Calculated properties

When Al2Zn2Pd3 [No. 166] is calculated with r2SCAN, the Drude plasma energy ħΩ_p is 6.39 eV, the RMS Fermi velocity is 10.2 ×10⁵ m/s, the figure of merit ρ0λ is 12.7 ×10⁻¹⁶ Ω m², the plasma frequency along the direction where it is lowest is 5.62 eV, the max. plasma freq. is 6.75 eV and the product of bulk resistivity and mean free path (ρ0λ) along the optimal axis is 11.3 ×10⁻¹⁶ Ω m².
Experiment gives TaSi2 (P6422) a Debye temperature of 465 K (calorimetric, low-temperature specific heat). We ran r2SCAN on hexagonal tantalum disilicide (remark: metallic, and in good metals electrons carry most of the heat) and found that its electronic thermal conductivity from the Wiedemann–Franz law at room temperature is 25 W m-1 K-1, its bulk/shear modulus ratio is 1.25, its longitudinal speed of sound is 6.67 km/s, its transverse elastic wave velocity vt is 4.14 km/s, its vm is 4.57 km/s, its Debye characteristic temperature is 559 K and its theoretical minimum κL is 1.4 W m-1 K-1.
When C3H8N2S2 [No. 14] is calculated with HSE06, the calculated smallest direct band-gap energy Eg,dir is 3.92 eV and the calculated band gap with SOC is 3.84 eV.
When Cu2PO4 [No. 2] is calculated with r2SCAN, the magnetic moment is 0.01 Bohr magnetons per atom.
When Tl3AgMn2Cl9 [P-3m1] is calculated with r2SCAN+U+rVV10, the Mn 3d-band center vs. EF (occupied states) is -3.76 eV, the number of electrons in occupied 3p states per Cl atom is 5.5 and the Cl 3p-band center vs. EF (occupied states) is -2.86 eV.
We ran r2SCAN + SOC on PbAs2O6 [No. 162] and found that its energy separation of the spin-split valence bands is 0.00 meV, its linear spin-splitting coefficient for holes is 0.00 eV Å, its conduction-band spin splitting is 0.00 meV and its conduction-band spin-splitting coefficient α is 0.00 eV Å.
Experimentally, FeSbS (P21/c) has a density of 6.978 g/cm³ (gudmundite, 298 K, X-ray diffraction). When gudmundite (FeSbS) is calculated with r2SCAN, the G is 105 GPa, the Young's modulus is 247 GPa, the Poisson's coefficient ν is 0.18, the density is 7.05 g/cc, the bulk modulus (K) is 128 GPa and the universal anisotropy factor AU is 0.20.
We ran r2SCAN on PtPd2Mg [No. 123] and found that its DOS at EF with SOC is 0.97 per eV per atom.
When TcPdF6 [No. 148] is calculated with r2SCAN, the calculated smallest direct band-gap energy Eg,dir is 1.71 eV.
We ran r2SCAN on Mg5Tl2 [Ibam] and found that its imaginary part of the dielectric constant due to interband transitions at 3 eV is 9.8 and its imaginary part of the dielectric constant due to interband transitions at 5 eV is 1.7.
When Pt2CoFe2 [No. 12] is calculated with r2SCAN, the Vzz at the Fe nucleus is -1.03 ×10²¹ V/m², the Fe-site field-gradient asymmetry parameter is 0.25, the Vzz at the Co nucleus is 4.51 ×10²¹ V/m², the Co-site field-gradient asymmetry parameter is 0.60, the absolute value of eQV_zz/h at the cobalt nucleus is 45.8 MHz and the maximum cobalt nuclear quadrupole resonance (NQR) frequency is 9.45 MHz.
We ran r2SCAN on Sn4In3ZnBa2 [No. 115] and found that its reflectivity for light of wavelength 450 nm is 61 %, its reflectivity for light of wavelength 550 nm is 61 %, its reflectivity for light of wavelength 633 nm is 60 % and its reflectivity for light of wavelength 650 nm is 59 %.
When HoPr2K3Se6 [No. 12] is calculated with r2SCAN+rVV10 shifted to the HSE06 gap (remark: 4f levels left out), the photon energy at which the direct absorption coefficient reaches 1 μm⁻¹ is 3.28 eV, the calculated absorption onset energy minus bandgap is 0.63 eV, the photon energy at which the direct absorption coefficient reaches 10 μm⁻¹ is 3.41 eV, the linear absorption coefficient (direct transitions, 589 nm) is 0.00 per μm and the maximum theoretical PV efficiency for a 0.5-micrometer-thick absorber (direct absorption only) is 2.0 %.
When PbSr2Cl6 [No. 136] is calculated with r2SCAN + SOC, the energy separation of the spin-split valence bands is 0.00 meV, the linear spin-splitting coefficient for holes is 0.00 eV Å, the conduction-band spin splitting is 0.00 meV and the conduction-band spin-splitting coefficient α is 0.00 eV Å.
When Co4MnTa [No. 216] is calculated with r2SCAN, the 400–700 nm absorption cross section per volume of a sphere in water in the small-particle limit is 12 μm²/μm³ and the 700–1350 nm absorption cross section per volume of a sphere in water in the small-particle limit is 4.1 μm²/μm³.
When KRuRhAs2 [I-4m2] is calculated with r2SCAN, the avg. Bader charge (K) is 0.80 e, the avg. Bader charge (Ru) is -0.05 e, the avg. Bader charge (Rh) is -0.27 e and the avg. Bader charge (As) is -0.25 e.